First-principles data

| crystal | symmetry | case | method | remark | average Fermi velocity [×10⁵ m/s] |
|---|---|---|---|---|---|
| PdTeI | P42/mmc | r2SCAN structure | r2SCAN + SOC | without dispersion, so weakly bound layers or chains may lie too far apart | 8.20 |
| CaNiN | P4₂/mmc | crystal structure from r2SCAN | LAK | - | 4.66 |
| LiPt₃B | P6̄2m | crystal structure from r2SCAN | r2SCAN | - | 7.19 |
| Bi2Ta3S6 | P63/mcm | r2SCAN structure | HSE06 | - | 5.29 |
| γ-MoC | - | crystal structure from r2SCAN | LAK | - | 6.06 |
| CuSe2 | Pa-3 | r2SCAN structure | HSE06 | - | 5.43 |
| WCoP | Pnma | r2SCAN structure, axes b < a < c | PBEsol | - | 2.95 |
| HfSb | P213 | r2SCAN structure | HSE06 | - | 7.07 |
| rocksalt SnP | Fm3̄m | crystal structure from r2SCAN | PBEsol | - | 14.2 |
| Sr₂PbGe₂ | Cmmm | r²SCAN meta-GGA geometry, axes labelled b, c, a from longest to shortest | r2SCAN + SOC | - | 7.49 |
| rocksalt ScS | - | crystal structure from r2SCAN | LAK | - | 7.93 |
| NaPt₃B | P6/mmm | crystal structure from r2SCAN | HSE06 | - | 8.79 |
| IrCuB | Fdd2 | r²SCAN meta-GGA geometry, axes labelled b, a, c from longest to shortest | r2SCAN | - | 4.69 |
| SrAu₃Al₂ | Pnma | relaxed using the r2SCAN functional, b the shortest axis and a the longest | PBEsol | - | 4.99 |
| LuPtAl | Pnma | r2SCAN structure, axes b < a < c | LAK | - | 5.96 |
| hexagonal ZrRuAs | - | crystal structure from r2SCAN | PBEsol | - | 2.56 |
| Sr2Pd3P3 | Immm | r2SCAN structure, axes a < b < c | HSE06 | - | 6.79 |
| B2 RhZn | - | crystal structure from r2SCAN | r2SCAN + SOC | - | 7.74 |
| Mo₃NiB₃ | Cmcm | r²SCAN geometry, a < b < c setting | r2SCAN + SOC | - | 4.30 |
| YMgAl | P-62m | r2SCAN structure | PBEsol | - | 3.98 |
| LuIrSn | P6̄2m | crystal structure from r2SCAN | PBEsol | - | 4.65 |
| ZrNiH3 | Cmcm | r2SCAN structure, axes a < c < b | HSE06 | - | 6.18 |
| Y₃Pt₂Ga₉ | Immm | r²SCAN geometry, a < b < c setting | PBEsol | - | 6.28 |
| Pd4S | P-421c | r2SCAN structure | r2SCAN + SOC | - | 2.93 |